Formula & Symmetry & Case & Theory & Mean in-plane tensile surface stress [N/m] \\
\hline
tetragonal La$_{3}$Ta$_{2}$N$_{5}$Se$_{2}$ (101) & I4/mmm, #139 & outermost layer half a plane of La, subsurface N & DFT-r2SCAN & 0.9 \\
ZnTe & F-43m & (100) surface, ending in half a plane of Zn over Te & r2SCAN+rVV10 & -0.1 \\
BaNi2Ge2 & Pnma & (100) surface, ending in 2 Ge over BaNi2 & DFT-r2SCAN & 1.0 \\
monoclinic Mn(SO$_{4}$)$_{2}$ (010) & C2/m, #12 & outermost layer 2 O, subsurface MnS$_{2}$O$_{4}$ & r2SCAN+U+rVV10 & 0.1 \\